DFT results

ordered MgYCuAs₁.₅P₀.₅ [Cm]
functional: r2SCAN+D3(BJ)-ATM
MgYCuP₂–MgYCuAs₂ mixing energy (P3m1 endmembers as reference): 9.281 meV/atom